{"formula": "bare θ-TaN(0001), ending in Ta", "case": "surface Ta atom (bonded to 3 N, and to 2 O of the adsorbate; level with the adsorbate-free surface's top heavy atom; one of 3 alike) beside reacted RuO4 (split into Ru (on Ta) and 4 × O (on Ta)), coverage 1.12 per nm²", "xc": "RPBE ΔSCF on r2SCAN+rVV10 geometries", "remark": "its lab check passed, but had no case like this; the surface is metastable, as it has a lower form; other products may be lower", "ΔE_B(Ta 4f7/2) relative to the substrate line [eV]": -0.18}
{"formula": "β-Si3N4(0001) surface with 6.0 NH2 and 6.0 NH groups per nm²", "case": "Ta atom (in a molecule with no bond to the surface; bonded to 5 N) of intact adsorbed Ta(NMe2)5, coverage 0.67 per nm²", "xc": "PBEsol ΔSCF on r2SCAN+rVV10 geometries", "remark": "not checked against measurements; less sure for a transition metal in a compound", "Ta 4f7/2 binding-energy shift from the gas-phase Ta(NMe2)5 reference (Ta bonded to 5 N) [eV]": -0.78}
{"formula": "α-cristobalite SiO2(101) surface with 4.9 single silanol groups per nm²", "case": "Ta atom (in C8H23N4Ta; bonded to 4 N, and to O of the surface) of the adsorbed product of the step O-Ta(NMe2)4* + H → O-Ta(NMe2)3(NMeCH2)* + H2 (earlier: Ta(NMe2)5 binds at O-H and loses NMe2 as HNMe2), coverage 0.61 per nm²", "xc": "PBEsol ΔSCF on r2SCAN+rVV10 geometries", "remark": "not checked against measurements; the product may have lower forms; less sure for a transition metal in a compound", "Ta 4f7/2 binding-energy shift from the gas-phase Ta(NMe2)5 reference (Ta bonded to 5 N) [eV]": 0.48}